| formula | space group | theory | remark | CBM effective mass [mₑ] |
|---|---|---|---|---|
| beta-P4S5 | - | r2SCAN+D3(BJ) | doubtful | 0.88 |
| monoclinic Zr3Ge2SiN8 | Pm | AM05 | doubtful | 0.52 |